DFT results

| crystal | symmetry | case | theory | remark | result | lab value |
|---|---|---|---|---|---|---|
| orthorhombic Cs2P3 | Fmmm | - | PBEsol+D3(BJ) | - | computed widest gap near the Fermi level 0.909 eV; computed gap between filled and empty levels 0.717 eV | - |
| hexagonal SiSn | P-6m2 | (0001) slab, 14.1 Å layer with hydrogen surface passivation | PET-OMAD-S (machine-learned potential) | - | surface energy relative to the bulk and H2 molecules 0.423 J/m² | - |
| monoclinic Sc2InAlN4 | C2/m | (010) slab, 4.8 Å thick film | LDA | - | ionization potential 3.93 eV | - |
| cubic LiPd2Sb | Fm-3m | (110) slab, 4.5 Å thick film | WC | - | density of states within about 0.2 eV of the Fermi level 0.485 states/eV per atom | - |
| WC-type NbN | P-6m2 | (11-20) surface, 5.9 Å film | r²SCAN | - | work function 4.09 eV | NbN (phase not stated): work function 3.92 eV |
| cubic PdSbTe | P2_13 | (001) slab, 6.6 Å thick film | PET-OMat-S (machine-learned potential) | - | surface energy 0.39 J/m² | - |
| rhombohedral YCl | R-3m | - | LDA (VWN) | - | density of states within about 0.2 eV of the Fermi level 1.760 states/eV per atom; mean Fermi velocity 0.894 10⁵ m/s | - |
| InAlN2 | P3m1 | neutral Al vacancy (site 1 of 3), 36-atom cell | GGA-PBE | doubtful: the moment doesn't fit the electron count, so bands are partly filled on this k-mesh | net spin moment of the cell 2.494 μB; largest spin moment on one atom 0.389 μB | - |
| trigonal RuCoNiGe6 | P3m1 | Ge-site In (InGe) (next to 1 Co, 6 Ge and 3 Ru), 1 out of 24 | SevenNet-0 (machine-learned potential) | - | substitution energy -0.08 eV | - |
| trigonal AgGaSeTe | P3m1 | - | PET-OMAD-S (machine-learned potential) | - | lowest optical phonon at the zone centre (negative if imaginary) 58.57 cm⁻¹ | - |
| FeCo4 | C2/m | (001) surface, 15.8 Å film | EAM (force field) | - | surface energy 2.21 J/m² | - |
| w-BN | - | (10-10) slab, 11.0 Å thick film | r²SCAN | - | computed band gap 4.37 eV | bulk BN (hexagonal, P63/mmc): band gap 6.4 eV (approximate) |
| rhombohedral LiOsO3 | R-3c | (11-20) slab, 10.2 Å thick film | GGA-PBE | doubtful: it includes the strain energy of another functional's geometry | surface energy 1.19 J/m² | - |
| Mg | Fm-3m | neutral Mg interstitial, 27-atom cell, from the pure elements | GGA-PBEsol | - | formation energy 2.37 eV | - |
| trigonal Cu2InAlO4 | P-3m1 | - | GGA-PBE | - | lattice constant a 3.103 Å; lattice constant c 11.65 Å | - |
| monoclinic BiSbSe2Te | C2/m | sheet, layer number N = 1 | vdW-DF-cx | - | ionization potential 5.74 eV | - |